Calculated properties

The band of the rock of CH3 bonded to Si (the highest in wavenumber of 3 such; 3 modes per cell) at the reacting site after the step Si-H* + SiMe3(NMe2) → Si-SiMe3* + HNMe2 on (2×1)-reconstructed Si(100) surface with each dimer atom capped by a single H (supercell cross-section 1.2 nm²) was studied in rev-vdW-DF2 (remark: not checked against measurements; the product may have lower forms), where its infrared band strength per cell for out-of-plane polarisation equals 65 km/mol.